an O vacancy with added N near the interface of amorphous ZrO2 on amorphous Al2O3, 0.1 Å into the amorphous Al2O3 from interface 1 by HISS (remark: one site in one model; a metastable level in HSE06; includes a wider rearrangement of the stack; the same calculation in HSE06 missed its lab check) => E(0/-1) − E_V, with E_V of amorphous ZrO2 2.91 eV